| Formula | Space group | Case | Theory | Result |
|---|---|---|---|---|
| Ge4C | R3m | +3% biaxial strain in the (0001) plane | PET-OMat-S (machine-learned potential) | E_strain 15.53 meV atom⁻¹; average in-plane normal stress (+ tensile, − compressive) 4.209 GPa |
| Zr5Ru3 | P4/mmm | -2.25% uniaxial strain along [110], other dimensions held | r2SCAN+SOC | electronic density of states near the Fermi level (within about 0.2 eV) 0.633 states/eV per atom; E_strain 7.488 meV atom⁻¹; applied uniaxial stress (σ > 0 for tension) -5.909 GPa |
| Bi2O2ClI | P4mm | - | PBEsol | volume 21.5 Å^3/atom |
| MgHgSn2P4 | I-4 | +0.8% uniaxial strain along [001] | PBEsol | min. optical phonon freq. at Γ (imag. as negative) 50.37 cm⁻¹ |